formula, symmetry, case, theory, remark, result, experimental value
monoclinic thorium dicarbide(10-1) slab, -, -, r2SCAN+rVV10, -, work function 2.32 eV, ThC2 (C2/c): work function = 3.5 eV (Richardson constant about 550 A/cm2K2)
Ba2LaAg5S6, C2/m, -, r2SCAN+rVV10, -, magnetic moment 0.00 μB per atom, -
InGa7As8(110) slab, "F-43m, no. 216", -, the study of adsorption in HSE06+D4 (starting from r2SCAN's structures), on one of two sides that nearly tie, adsorption energy of CO by HSE06+D4 -0.44 eV, -
DyAg7Al5, "Imm2, no. 44", "ion: Al, by: vacancy, directions: 1", "r2SCAN (on a learned potential's structures, which DFT didn't relax again where its forces were small, with any size correction from that potential's own relaxations)", -, migration barrier for Al by vacancies along the easiest path 0.47 eV, -
Zn2Ga2O5, "P6_3/mmc, no. 194", -, DFT-r2SCAN, -, volume 10.9 Å³ per atom, -
RuCuBe2, "P4/mmm, no. 123", -, DFT-r2SCAN, -, volume 10.1 Å³ per atom, -
beta-V2N, P-31m, (11-21) surface, DFT-r2SCAN, -, surface energy 2.44 J/m², -
D019 WIr3, P63/mmc, (20-21) surface, r2SCAN+rVV10, -, work function 5.33 eV, -
Y3BiS6(10-1) slab, "P2_1/m, no. 11", -, the study of adsorption in HSE06 (starting from r2SCAN+rVV10's structures), at this coverage, adsorption energy of H by HSE06 0.64 eV, -
dimagnesium silicide(100) slab, "Pnma, no. 62", -, RPBE, -, adsorption energy of N by RPBE 0.04 eV, -
orthorhombic perovskite calcium zirconium trioxide, -, -, r2SCAN0, -, formation energy -3.65 eV per atom, "formation enthalpy = -1765.2 kJ/mol, or -3.6591 eV/atom (298 K)"
Zn2Ti3O8, "P6_3mc, no. 186", -, DFT-HSE06, -, magnetic moment 0.00 μB per atom, -